Computed values

- L10 PtFe (P4/mmm, tetragonal), (110) facet, d_slab = 7.6 Å: AM05 average DOS within approximately ±0.2 eV of the Fermi level 1.129 states/eV per atom, spin polarization around the Fermi energy -55.53 %, highest spin moment of any atom 3.196 Bohr magnetons
- Fe3CoNi2 (C2/m, monoclinic), (010) facet, d_slab = 7.2 Å: PBE average DOS within approximately ±0.2 eV of the Fermi level 1.099 states/eV per atom, spin polarization around the Fermi energy -65.29 %, highest spin moment of any atom 2.939 Bohr magnetons
- CuGaS2 (Pmn21): PBE+D3 average DOS within approximately ±0.2 eV of the Fermi level 0.034 states/eV per atom
- vacancy-ordered double perovskite cesium hexachlorotungstate(IV): PBEsol average DOS within approximately ±0.2 eV of the Fermi level 1.352 states/eV per atom
- PdNi2 (I4/mmm), (101) surface, 10.3 Å film: LDA average DOS within approximately ±0.2 eV of the Fermi level 1.916 states/eV per atom, spin polarization around the Fermi energy -78.98 %, highest spin moment of any atom 0.834 Bohr magnetons
- Mo3CrN4 (P-3m1), (10-10) surface, 7.4 Å film: r²SCAN (remark: doubtful) average DOS within approximately ±0.2 eV of the Fermi level 0.659 states/eV per atom
- Ta2WSi6 (C222, orthorhombic): AM05 average DOS within approximately ±0.2 eV of the Fermi level 0.289 states/eV per atom
- LaFe2Ge2 (I4/mmm, tetragonal), (101) facet, d_slab = 3.8 Å: r²SCAN (remark: doubtful) average DOS within approximately ±0.2 eV of the Fermi level 1.100 states/eV per atom
- Hf2ZrC3 (P-3m1, trigonal): PW91 average DOS within approximately ±0.2 eV of the Fermi level 0.139 states/eV per atom
- CuInAl, (110) film, approx. thickness 9 Å, Ga instead of the outermost In: PBE (remark: doubtful) average DOS within approximately ±0.2 eV of the Fermi level 0.501 states/eV per atom
- TiNbRu2 (P4/mmm, tetragonal): PBEsol average DOS within approximately ±0.2 eV of the Fermi level 0.753 states/eV per atom, average electron speed at the Fermi level 3.535 10⁵ m/s
- molybdenum (Im-3m, cubic), (110) facet, d_slab = 6.6 Å: PBE average DOS within approximately ±0.2 eV of the Fermi level 1.040 states/eV per atom
- W2Mo3 (C2/m, monoclinic), (100) facet, d_slab = 10.5 Å: r²SCAN average DOS within approximately ±0.2 eV of the Fermi level 0.728 states/eV per atom
- caesium graphite (P6/mmm, hexagonal), (10-10) facet, d_slab = 12.9 Å: PBEsol average DOS within approximately ±0.2 eV of the Fermi level 0.514 states/eV per atom
- SnSTe (Pm, monoclinic), sheet, 2L: PBE+D3(BJ) average DOS within approximately ±0.2 eV of the Fermi level 0.325 states/eV per atom
- PdNiGeSi (Pmn21): PBE+D2 average DOS within approximately ±0.2 eV of the Fermi level 0.289 states/eV per atom
- ThCr2Si2-type LaPd2As2, (100) facet, d_slab = 10.6 Å: RPBE average DOS within approximately ±0.2 eV of the Fermi level 0.385 states/eV per atom
- TiTa3C3 (R3m, rhombohedral), (11-20) facet, d_slab = 7.7 Å: r²SCAN+SOC average DOS within approximately ±0.2 eV of the Fermi level 0.518 states/eV per atom
- AlCu (C2/m, monoclinic), (001) facet, d_slab = 13.0 Å: LDA average DOS within approximately ±0.2 eV of the Fermi level 0.259 states/eV per atom
- W, (111) film, about 7 Å thick, with Ag for the outermost W: PBEsol average DOS within approximately ±0.2 eV of the Fermi level 0.942 states/eV per atom
- MoNi (P4/mmm, tetragonal), (101) facet, d_slab = 8.6 Å: vdW-DF-cx average DOS within approximately ±0.2 eV of the Fermi level 1.001 states/eV per atom
- NbWCN (P3m1, trigonal): BLYP average DOS within approximately ±0.2 eV of the Fermi level 0.151 states/eV per atom, average electron speed at the Fermi level 3.415 10⁵ m/s
- AuCu3Sn4 (C2/m, monoclinic), (010) facet, d_slab = 4.2 Å: r²SCAN (remark: doubtful) average DOS within approximately ±0.2 eV of the Fermi level 0.349 states/eV per atom
- PdPb2 (I4/mcm), (101) surface, 4.5 Å film: LDA (remark: doubtful) average DOS within approximately ±0.2 eV of the Fermi level 0.481 states/eV per atom
- GeSi4C (Imm2, orthorhombic), (010) facet, d_slab = 7.3 Å: LDA average DOS within approximately ±0.2 eV of the Fermi level 0.197 states/eV per atom
- YRuBi (F-43m), (110) surface, 9.4 Å film: PBE average DOS within approximately ±0.2 eV of the Fermi level 1.074 states/eV per atom
- YCuAsP (P4/nmm, tetragonal): r²SCAN average DOS within approximately ±0.2 eV of the Fermi level 0.155 states/eV per atom
- RuRhAl2 (P4/mmm), (110) surface, 6.3 Å film: BLYP average DOS within approximately ±0.2 eV of the Fermi level 0.755 states/eV per atom
- NbSiC2 (P63mc, hexagonal), (11-20) facet, d_slab = 4.8 Å: PBEsol average DOS within approximately ±0.2 eV of the Fermi level 0.243 states/eV per atom
- TiSi, (100) film, about 10 Å thick, with C for the outermost Si: vdW-DF2 average DOS within approximately ±0.2 eV of the Fermi level 0.513 states/eV per atom
- TiNbGe4 (Amm2, orthorhombic), (010) facet, d_slab = 9.3 Å: r²SCAN average DOS within approximately ±0.2 eV of the Fermi level 0.517 states/eV per atom
- Ge2Al2S5 (P-3m1, trigonal), sheet, 2L: rev-vdW-DF2 (remark: doubtful: the average over energy may be far from the value at the Fermi level itself, and can even change the other way) average DOS within approximately ±0.2 eV of the Fermi level 0.034 states/eV per atom